Computed values

clean Ir(111), surface Ir atom (bonded to 9 Ir, and to 2 C of the adsorbate; 0.1 Å above the adsorbate-free surface's top heavy atom; one of 2 alike) beside intact adsorbed pyridine, adsorption density 0.98 nm⁻²; r²SCAN ΔSCF on r²SCAN+rVV10 geometries (remark: its lab check passed, but had no case like this); Ir 4f7/2 XPS peak position on a Fermi-referenced binding-energy scale calibrated with one measured line: 60.61 eV; iridium 4f7/2 core-electron binding energy shift (ΔCEBE) from the same level in the substrate: -0.20 eV; Ir 4f7/2 CLS in the initial-state approximation, relative to the substrate peak: -0.38 eV; Ir 4f7/2 final-state shift vs. the substrate line: 0.18 eV